We ran PBE on trigonal MgCo2O3 (P3m1) (remark: not the ground state) and found that its net spin moment is 1.0 μ_B/atom.
We ran r2SCAN on BaV3O8 (P21/m) and found that its net spin moment is 0.1 μ_B/atom.